DFT results

r²SCAN gives Al7Ni12 (R-3) a crystal density of 6.85 g/cc, an E_coh of 4.71 eV per atom and a DOS at the Fermi level of 0.606 per eV per atom. r²SCAN gives Pd4Lu5La2 (I4/mmm) (remark: the magnetic order is undecided) a net spin moment of 0.07 μB per atom. r²SCAN gives Nb2BAs (P63/mmc) a net spin moment of 0.00 μB per atom. r²SCAN gives PtCo8 (I4/mmm) a net spin moment of 1.72 μB per atom. anisotropic Eliashberg theory in r2SCAN predicts that Al6MgLi (Fm-3m) (spin-orbit: if heavy) has a r2SCAN superconducting critical temperature from the anisotropic Eliashberg equations with any spin–orbit coupling (SOC) correction applied of 1.0 K. strained cells' levels (r2SCAN, without spin-orbit coupling) gives BaCu2O4 (I41/a) (temperature: 900, bands: hse06, carriers: electrons, doping: 19) an electron deformation potential of 1.7 eV. r2SCAN+rVV10 predicts that Al2In4CdAs4Se4 (I-4m2) has a ΔE_f of -0.56 eV per atom. r²SCAN predicts that Th6AsS4 (C2/m) has a ΔE_f of -1.70 eV per atom. r²SCAN gives La2Ca2Li12Te3 (R-3m) a crystal density of 2.82 g/cc, an energy relative to competing phases of 61 meV/atom, an E_coh of 2.53 eV per atom and a DOS at the Fermi level of 0.41 per eV per atom. r²SCAN predicts that zinc-blende AlP (F-43m) has a κ_L along a at 300 K (BTE, r2SCAN) of 106.48 W/(m·K), a κ_lat,b (300 K, BTE, r2SCAN) of 106.48 W/(m·K), a phonon thermal conductivity along the c axis at 300 K from r2SCAN Boltzmann transport calculations of 106.48 W/(m·K), a thermal-conductivity-weighted median phonon mean free path at 300 K from r2SCAN BTE calculations of 192.3 nm, a κ_L (avg., isotopically pure, 300 K, r2SCAN-BTE) of 106.48 W/(m·K) and a proportion of heat-carrying phonon scattering due to four-phonon interactions in an r2SCAN BTE calculation at 300 K of 9.0 %. When it is measured, the thermal conductivity is 90 W/(m K) (zincblende, 298 K) and the thermal conductivity is 92 W/(m K) (cubic). HSE06 with spin-orbit coupling where it matters, at 300 K predicts that HgB2Se2 (R-3m) has a m*_DOS,e (HSE06) of 0.40 m_0. r2SCAN+rVV10 predicts that B2AsP (112) (P-4m2) has an E_surf of 2.00 J/m2. phonons alone in r2SCAN, at 300 K gives NaCl-type terbium monoarsenide an electronic mean free path ℓ at T = 300 K calculated with r²SCAN of 27.1 nm. LDA predicts that Au3AgTi (Cm) has a ΔE_f of -0.30 eV per atom. r²SCAN predicts that InNb4Ta2Sb (Pmmm) has a net spin moment of 0.00 μB per atom. r2SCAN+rVV10 predicts that Mg7Cs4Ge6Sb10 (R3c) has a shear modulus μ of 21 GPa and a Young modulus of 52 GPa. Boltzmann equation in PET-MAD, on a structure that the potential relaxed and DFT didn't gives HgKCsGeTe4 (C2/c) (temperature: 300) a mean ratio of phonon linewidth to phonon frequency at 300 K from the Boltzmann equation with MLIP force constants of 8.20 %. r²SCAN predicts that AlNi4Fe5 (P4/m) has a ΔE_f of -0.14 eV per atom. r²SCAN gives ZrHf2MgN4 (P4/mmm) a net spin moment of 0.00 μB per atom. r²SCAN predicts that ZnFeBa4N2 (P4/mmm) has a shear modulus μ of 20 GPa and a Young modulus of 50 GPa. phonons at Γ and the response to a field (r2SCAN+rVV10) gives mercury(II) sulfide (Pnma) (temperature: 900, carriers: electrons, doping: 19) a static relative permittivity supplied to AMSET of 23.3 and an effective polar phonon energy of 19 meV. r2SCAN+rVV10 gives Na3NbO4 (C2/m) a net spin moment of 0.00 μB per atom. r²SCAN predicts that Hg (Immm) has a calculated band-gap energy of 0.00 eV. Experiment gives Hg (solid) a band gap of 0 eV (a metal, no gap). r²SCAN predicts that NaAsTe2 (100) (I41md) has an E_surf of 0.16 J/m2. r²SCAN predicts that SnKS2Cl (Pnma) has a cell volume per atom of 25.0 Å^3/atom. r²SCAN predicts that BeAl10O16 (R3m) has a cell volume per atom of 8.9 Å^3/atom. r²SCAN predicts that ordered Hf0.5Ti0.5Nb (210) (F-43m) has a work function φ of 3.75 eV. r2SCAN+U predicts that Cr3LaO6 (Cmcm) has an energy relative to competing phases of 44 meV/atom. r²SCAN gives CoBO3 (R-3c) (temperature: 300) a phonon thermal conductivity along the c axis at 300 K from r2SCAN Boltzmann transport calculations of 64.57 W/(m·K). r²SCAN predicts that Zn2TeO5 (Cmcm) has a bulk modulus of 149 GPa. HSE predicts that Rb2HTeI (R3m) has a calculated E_g^dir of 3.64 eV and a calculated band gap in the presence of spin-orbit coupling of 3.38 eV. optB86b-vdW gives AuK4O (Cmcm) a crystal density of 2.92 g/cc, an energy relative to competing phases of 20 meV/atom and a DOS at the Fermi level of 0.20 per eV per atom.